DFT results

Formula & System & Functional & Remark & Activation barrier from the adsorbed reactant [eV] \\
\hline
decomposition of SiH$_2$I$_2$* to SiH$_2$I* + I* over silicon-terminated Mo$_3$Si(110) with preadsorbed oxygen (17.0 atoms/nm²) & simulation cell of 1.35 nm² in the surface plane & rev-vdW-DF2 & this method missed its lab check on clean surfaces' barriers; the surface itself rearranges; the layer rearranges into a lower form than its reference; it may split as it lands; the layer has a lower arrangement that the search missed; counts from the reactant's rearranged layer; the top may be too high, as its layer is in a higher form than the reactant's; the search may have missed a lower arrangement of the layer; may include a further rebuilding of the surface; only an estimate, as no saddle converged & 1.38 \\
reaction Ir(MeCp)(cod)* → Ir(cyclo[CCH2CH2CHCHCH2CH2CH])(MeCp)* + H* on Ir(211) precovered with 7.7 O per nm² & 1.82 nm² cell, cod: 1,5-cyclooctadiene & RPBE//rev-vdW-DF2 & an adsorbed state may be short-lived & 4.96 \\